First-principles data

LiZnGa (space group Pnma) by r²SCAN => formation enthalpy -0.24 eV/atom
CuAsTe (space group P21/m) by rev-vdW-DF2 => mean atomic volume 22.5 Å³ per atom
Sb2TeSe2 (space group Cm) by rev-vdW-DF2 => formation enthalpy -0.13 eV/atom
Ba2TiSnO6 (space group Fm-3m) by r2SCANh => mean atomic volume 13.3 Å³ per atom
BiTh2O2 (space group I4/mmm) by r²SCAN => formation enthalpy -2.83 eV/atom
Tl2LaICl4 (space group P4/mmm) by GGA-PBEsol => mean atomic volume 30.1 Å³ per atom
orthorhombic CaCl2 (space group Pnnm) by r2SCAN+rVV10 => orientation-averaged dn/dp 16.44 10⁻³ per GPa, max. stress optical coefficient (SOC) 14.5 per TPa, largest longitudinal-mode acousto-optic figure of merit 8.65 10⁻¹⁵ s³/kg
Pb3MgNb2O9 (space group P-3m1), gap: HSE06, wavelength: 589, thickness: 500 by PBE with spin-orbit coupling, by independent particles and with the shift to HSE06's gap => IPA optical dielectric constant including spin-orbit interaction 6.67
VMo2P (space group I-42m) by r²SCAN => formation enthalpy -0.47 eV/atom
CsPaB2O6 (space group Pmn2_1) by r²SCAN => mean atomic volume 17.2 Å³ per atom
CsGaCl4 (space group Pnma) by r2SCAN+rVV10 => density ρ 3.04 g/cm3, energy above the lowest-energy combination of other phases -73 meV/atom, E_coh 3.36 eV/atom
KSbO2 (space group C2/c) by HSE06 => calculated minimum direct energy gap 2.93 eV
SrMg2Pd2 (space group I4/mmm) by r²SCAN => formation enthalpy -0.58 eV/atom
LaMg2Si2 (space group P4/mmm) by r²SCAN => lowest principal value of ρe-ph at 300 K from the r2SCAN functional 17.42 μΩ-cm, resistivity ratio of the least conductive to the most conductive direction at the r2SCAN level 2.05, ρph(77 K) from Ziman's formula with r2SCAN 2.69 μΩ-cm, phonon-limited temperature coefficient of resistivity α (300 K) 0.38 % per K, r2SCAN Drude scattering time τ at 300 K 15.6 fs, r2SCAN plasma frequency 3.86 eV
CaAgBi (space group P6_3mc) by r²SCAN => formation enthalpy -0.65 eV/atom
CuZnCl3 (space group R-3c) by r2SCAN+rVV10 => formation enthalpy -1.04 eV/atom